{"formula": "gas-phase dissociative ionization e⁻ + Ta(NtBu)Br → Ta(NtBu)⁺ + Br + 2 e⁻", "xc": "r2SCAN-D4//ωB97X-D3(BJ)", "remark": "not checked against measurements; a ground state's spin is unsure", "thermochemical threshold at 0 K [eV]": 10.83}
{"formula": "initially bare TiN(100), then modified (N replaced by 3 Cl: 1.4 per nm²)", "case": "recoil ejection of Cl from the surface, Cl bonded to 4 Ti atoms of the slab and 0.95 Å lower than the highest atom, initial velocity along the outward normal, 0.71 nm² supercell, T = 0 K", "xc": "r2SCAN+rVV10 on r2SCAN geometries", "remark": "not checked against measurements", "neutral Cl removal energy at frozen geometry [eV]": 4.76}
{"formula": "[CeF3(H2O)3] in water", "case": "distorted octahedral, S = 1/2", "xc": "ωB97M-V/SMD//B3LYP-D4 with no outer waters", "smallest Ce–F Wiberg bond index (WBI)": 0.67, "largest WBI among the Ce–F bonds": 0.68, "Wiberg bond index (WBI) of the Ce–water bond": 0.24}
{"formula": "neutral B atom interacting with a neutral Cr atom in vacuum", "case": "lowest-lying state found, classical elastic scattering, repulsive part of the interaction, B initially at rest, vs. Cr lab kinetic energy", "xc": "scalar-relativistic r2SCAN", "remark": "not checked against measurements", "elastic stopping cross section at 581 eV [eV Å²]": 294, "elastic stopping cross section at 1743 eV [eV Å²]": 498, "elastic stopping cross section at 5810 eV [eV Å²]": 705, "elastic stopping cross section at 17430 eV [eV Å²]": 839}
{"formula": "HF2⁻-mediated Si–N bond breaking in the Si(NH2)2F-NHSiH3 cluster model of silicon nitride in water", "case": "associative attack at 1 molar etchant, with 6 more water molecules included explicitly", "xc": "PBE0-D3(BJ)/SMD//B3LYP-D4", "remark": "this method missed its lab check", "ΔG(TS4) vs. separated reactants (Si–N cleavage, 25 °C) [kJ/mol]": 19.2, "ΔG(separated reactants → product complex) at 25 °C [kJ/mol]": -58.1}
{"formula": "an extra K atom in hydrogenated amorphous silicon carbonitride (SiCN:H) with 21% H", "case": "Fermi level at mid-gap", "xc": "r2SCAN", "remark": "not checked against measurements; the glass is a bond-switching model; the guest binds to a flaw of the glass in some cells", "minimum-energy charge state q [e]": 1}
{"formula": "C", "sg": "Fd-3m", "case": "interstitial N, charge -1, no free-carrier scattering", "xc": "r2SCAN + T-matrix and Boltzmann transport", "remark": "this method missed its lab check on dopants that give free carriers", "defect density threshold for 10% suppression of κ_ph at T = 300 K [cm^-3]": 2.9e+18, "defect density threshold for 50% suppression of κ_ph at T = 300 K [cm^-3]": 4.4e+19}
{"formula": "polar orthorhombic (Pca21) HfO2 with Y on 6.25% of the cation sites and compensating vacancies on 1.56% of the O sites", "case": "(111) film at +1% biaxial strain, one quasi-random Hf30Y2O63 cell, single domain, axis 1 the long one and 3 along the polarization as counted from fluorite", "xc": "r2SCAN", "remark": "not checked against measurements", "stiffness matrix element C44 [GPa]": 87, "stiffness matrix element C55 [GPa]": 70, "stiffness matrix element C66 [GPa]": 112}
{"formula": "ferroelectric LiTaO3", "sg": "R3c", "case": "boron at the oxygen position (B_{O})", "xc": "r2SCAN with HSE06 band edges", "remark": "an unsure finite-size correction; the host's gap is unsure", "(+5/+3) level relative to the valence band maximum [eV]": 3.70, "(+5/+3) level's depth below the conduction band minimum [eV]": 1.74}
{"formula": "reaction OsOCl3(g) + e⁻ → OsOCl2(g) + Cl⁻(g)", "xc": "B2GP-PLYP-D3(BJ)//ωB97X-D3(BJ)", "remark": "not checked against measurements", "thermochemical threshold at 0 K [eV]": -0.97}
{"formula": "bare Co(0001) slab", "case": "reaction EtOH → C2H5O* + H* (by C-H scission; EtOH = ethanol), 0.84 nm² surface unit cell", "xc": "RPBE//r2SCAN+rVV10", "remark": "r2SCAN+rVV10 missed its lab check on barriers", "activation barrier from the adsorbed state [eV]": 1.17, "energy of the transition state with respect to the separated reactants [eV]": 1.26}
{"formula": "neutral B atom interacting with a neutral Fe atom in vacuum", "case": "lowest-energy state found, zero impact parameter, as a function of c.m. collision energy", "xc": "scalar-relativistic r2SCAN", "remark": "not checked against measurements", "minimum interatomic separation R_min in a collision at 1 eV [angstrom]": 1.261, "minimum interatomic separation R_min in a collision at 3 eV [angstrom]": 1.189, "minimum interatomic separation R_min in a collision at 10 eV [angstrom]": 1.049, "minimum interatomic separation R_min in a collision at 30 eV [angstrom]": 0.879, "minimum interatomic separation R_min in a collision at 100 eV [angstrom]": 0.676, "minimum interatomic separation R_min in a collision at 300 eV [angstrom]": 0.4956}
{"formula": "ordered Hf0.5Zr0.5O2", "sg": "Pc", "case": "pair made of carbon at the oxygen position and fluorine at the oxygen position (C_{O}–F_{O}), polar orthorhombic phase, Hf and Zr in alternate (001) planes, charge -1, on the O site with 2 Hf at 2.12 to 2.24 Å and 2 Zr at 2.15 to 2.26 Å and the O site with 2 Zr at 2.03 to 2.16 Å and 1 Hf at 2.13 Å, atom: Hf with 5 O at 2.08 to 2.20 Å, 1 C at 2.15 Å and 1 F at 2.27 Å, 2.1 Å from the defect", "xc": "PBEsol ΔSCF on r2SCAN geometries", "remark": "such values missed their lab check, which had only other elements; the frozen core may make Hf's shifts 10 to 20% too large", "binding-energy shift of the Hf 4f photoemission peak from its position in the defect-free material [eV]": -0.74}
{"formula": "aqueous [VOF(OH)(H2O)3]⁺", "case": "distorted octahedral, singlet", "xc": "B3LYP-D4/C-PCM with no outer waters", "V-F distance [angstrom]": 1.776, "V–O_oxo distance [angstrom]": 1.564, "bond distance between vanadium and the hydroxyl oxygen [angstrom]": 1.762, "minimum V–O(H2O) bond distance [angstrom]": 2.082, "maximum V–O(water) bond length [angstrom]": 2.288}
{"formula": "gaseous W(CO)5(CNMe)", "case": "name: pentacarbonyl(methyl isocyanide)tungsten", "xc": "ωB97X-D3(BJ)", "smallest tungsten–carbon internuclear separation (central atom to ligand) [angstrom]": 2.039, "max. central atom-ligand distance d(W-C) [angstrom]": 2.133, "smallest ∠(C–W–C) [°]": 90, "largest ∠C–W–C [°]": 180}
{"formula": "product complex of the gas-phase silylation MoO2(acac)2 + Si2H6 → MoO2(SiH3)(acac) + SiH3OC(CH3)(CHC(CH3)(O))", "case": "singlet; acac: acetylacetonate", "xc": "ωB97X-D3(BJ)", "scissile Mo–O bond distance [angstrom]": 4.51, "Mayer bond order (MBO) of the Mo–O bond cleaved during the reaction": 0.00, "internuclear distance R(Si-Si) of the bond that undergoes scission [angstrom]": 7.30, "MBO(Si–Si), bond broken by the reaction": 0.00, "r_Mo–Si (bond formed during the reaction) [angstrom]": 2.55, "Mayer bond order of the Mo–Si bond formed in the reaction": 0.94}
{"formula": "Si0.5Ge0.5(100)(2×1) with one F per dimer atom", "case": "etch step F2(g) → F (on a further Ge and a further Ge) + F (on its neighbour Si), with the surface's Ge-Ge parted (the first reaction of F2 near the Ge-Si back bond of (*Si)2GeF2; once the site has reacted with 1 F2), initial bond lengths at one Ge site: Ge–F 1.72 and 1.77 Å, Ge–Si 2.39 and 2.40 Å, cell area 1.22 nm²", "xc": "r2SCAN+rVV10", "remark": "one random arrangement of the alloy; the saddle may be that of another motion", "ZPVE correction to the activation barrier from the adsorbed state [eV]": -0.01, "change in zero-point energy from the separated reactants to the transition state [eV]": 0.01}
{"formula": "the aqueous conversion of [WO(O2)(OH)2(H2O)2] (distorted pentagonal bipyramidal, singlet, ligand bound by 2 O) to [WO(O2)(OH)2(H2O)] (octahedral, singlet, ligand bound by 2 O)", "case": "balanced by liquid water; ligand, in any protonation state: peroxide", "xc": "ωB97M-V/SMD//B3LYP-D4 with no outer waters", "remark": "not checked against measurements", "standard Gibbs free energy change at 25 °C [kJ/mol]": 4.5}
{"formula": "Br-substituted, initially bare wurtzite ZnO(10-10) (0.7 O nm⁻² removed, 2 Br added per O removed)", "case": "removal of one surface atom as ZnBr2(g), surface unit cell of 1.34 nm²", "xc": "r2SCAN+rVV10", "remark": "not checked against measurements; an upper bound", "E_rem, lowest value among the sites found, any ligands sourced from the surface [eV]": 3.85}
{"formula": "conversion of aqueous [Zn(NH3)(H2O)5]²⁺ to [Zn(NH3)(OH)(H2O)3]⁺ and H⁺ accompanied by loss of one H2O", "xc": "DLPNO-CCSD(T)/CBS//B3LYP-D4 plus ωB97M-V/SMD solvation with no outer waters and a literature proton hydration energy", "remark": "the same calculation in ωB97M-V/SMD missed its lab check; the method's mean absolute error on like measurements is 4.4 log units", "acidity constant pK_a at 25 °C": 6.7}
{"formula": "(La, Nb) co-doped monoclinic ZrO2 (P21/c) with 12.5% La and 12.5% Nb on the cation sites", "case": "0 GPa, Zr24La4Nb4O64 quasirandom supercell, single configuration", "xc": "r2SCAN+rVV10", "angle between the a and c axes of the monoclinic cell (β) [°]": 98.3, "unit-cell volume per cation site [Å³]": 35.84}
{"formula": "amorphous InGaZnO4", "case": "O atom (of a hydroxyl; neighbours Zn at 1.93 Å (which has 4 O), In at 2.13 Å (6 O), Zn at 2.17 Å (5 O); H at 0.979 Å; 0.98 Å from the defect) at interstitial H (charge +1; as a hydroxyl; nearest metals Zn at 2.2 Å, Zn at 2.4 Å, In at 2.5 Å, Ga at 2.7 Å and Ga at 2.8 Å)", "xc": "r2SCAN", "remark": "not checked against measurements; a learned potential made the glass; without the cell's charged background, about 0.2 eV higher per unit of positive charge; with the core hole its sign may differ", "initial-state O 1s binding energy relative to the average for oxygen in the defect-free film [eV]": 0.75, "initial-state O 1s core-level binding energy shift relative to the same atom in the defect-free structure [eV]": 0.53}
{"formula": "RuSb", "sg": "Pnma", "case": "J ∥ [1-10] on (111), single crystal, Fuchs-Sondheimer-type diffuse surfaces with p = 0", "xc": "r2SCAN + a Boltzmann size-effect model", "remark": "not checked against measurements; its bulk resistivity comes from a calculation that missed its lab check", "line resistivity at 295 K (5 nm CD, aspect ratio 1) [micro-ohm cm]": 112, "line resistivity at 295 K (10 nm CD, aspect ratio 1) [micro-ohm cm]": 94.4, "line resistivity at 295 K (20 nm CD, aspect ratio 1) [micro-ohm cm]": 86.0}
{"formula": "CHNH2 adsorbed on Al3Sc(111) exposing both Al and Sc atoms", "xc": "optB88-vdW//rev-vdW-DF2", "remark": "the same calculation in rev-vdW-DF2 missed its lab check", "formation energy (gas-phase references: CH4, NH3, H2) [eV]": 0.63}
{"formula": "diamond-cubic Ge", "sg": "Fd-3m", "case": "O on Ge's site, at the measured lattice, charge 0, C2v symmetry, local vibrational mode: the highest of 2, an asymmetric Ge-O-Ge stretch", "xc": "r2SCAN", "mode kinetic energy fraction on the defect O": 0.90, "higher of the kinetic energy distribution (KED) fractions for the 2 germanium atoms 1.84 Å from the defect's oxygen": 0.05, "squared amplitude of the normalised mass-weighted eigenvector on a Ge atom 1.84 Å from the defect O, smaller of 2 such values": 0.05, "angle between ⟨110⟩ and the displacement of the defect O atom [°]": 0}
{"formula": "a Si dangling bond (backed by one Ge, one O and one Si) near the interface of HfO2/SiO2 on Si0.5Ge0.5(001) strained to Si", "case": "0.7 Å into the Si0.5Ge0.5 from interface 1, the upper (001) face of Si0.5Ge0.5 against SiO2, total charge 0, reaction: Si• + H2O → Si-OH + H", "xc": "LC-ωPBE", "remark": "one path at one site in one model; the released atom ends up bonded, not free; the products have a lower arrangement; not checked against measurements", "E_a,rev [eV]": 0.82}
{"formula": "gas-phase reaction InH2(NCO) → InH + HNCO", "xc": "PBE0-D3(BJ)", "remark": "not checked against measurements", "Δ‡H at 298 K (one step) [kJ/mol]": 185.4, "one-step entropy change on activation at 298 K and 1 bar [J/(mol K)]": 5}
{"formula": "Nb2SnC MAX phase", "case": "r2SCAN lattice parameters and atomic positions", "xc": "PBEsol", "ρ₀λ product along a (constant mean free path approximation) [×10⁻¹⁶ Ω m²]": 9.65, "ρ₀λ product along c (constant mean free path approximation) [×10⁻¹⁶ Ω m²]": 17.4, "resistivity × mean free path (constant MFP, based on direction-averaged conductivity) [×10⁻¹⁶ Ω m²]": 11.3}
{"formula": "amorphous phase of In-Ga-Zn-O with 2:1:2 cation stoichiometry", "case": "O atom (bonded to 3 In and 1 Zn; 3.95 Å from the defect) at interstitial H (charge -1; as a hydroxyl; nearest metals Zn at 2.3 Å, In at 2.5 Å, Zn at 2.5 Å, In at 2.6 Å and Ga at 2.7 Å)", "xc": "r2SCAN", "remark": "not checked against measurements; a learned potential made the glass; it may ionize in a larger cell; metals trap two of the electrons, and in HSE06 such forms are almost never as stable as charge +1; includes a lasting rearrangement of the glass; without the cell's charged background, about 0.2 eV higher per unit of positive charge; with the core hole its sign may differ", "initial-state O 1s binding energy relative to the average for oxygen in the defect-free film [eV]": -0.22, "initial-state O 1s core-level binding energy shift relative to the same atom in the defect-free structure [eV]": -0.17}
{"formula": "amorphous In-Ga-Zn oxide (In:Ga:Zn = 1:3:2)", "case": "In atom (neighbours O at 2.03, 2.08, 2.10, 2.19 and 2.40 Å; nearest metal Ga at 2.93 Å), defect-free, quenched sample 1", "xc": "HSE06 ΔSCF on r2SCAN geometries", "remark": "not checked against measurements; a learned potential made the glass", "ΔE_B(In 3d) with respect to the pristine-film In average [eV]": -0.13}
{"formula": "sinoite (Si2N2O)", "case": "nitrogen-on-oxygen antisite (N_{O}), ground-state configuration in each charge state", "xc": "HSE06", "remark": "not checked against measurements", "lowest principal value of the elastic dipole tensor for q = -1, E_F = E_VBM (positive = expansive) [eV]": 0.7, "elastic dipole tensor, middle principal component, q = -1, E_F at VBM, positive if the defect expands the lattice [eV]": 2.6, "elastic dipole tensor, max. principal value (q = -1, E_F at VBM, > 0 for expansion) [eV]": 9.8}
{"formula": "the reaction N(CH3)2* → CH3NCH2* + H* on Si-terminated ZrSi2(021) (axes c < a < b)", "xc": "harmonic transition-state theory on RPBE//rev-vdW-DF2", "log10 of the forward rate constant in s⁻¹ at 200 °C": -0.3, "log10 of the forward rate constant in s⁻¹ at 300 °C": 2.0, "log10 of the forward rate constant in s⁻¹ at 400 °C": 3.7, "log10 of the reverse reaction rate per site in s⁻¹ at unit coverages and 300 °C": 4.4}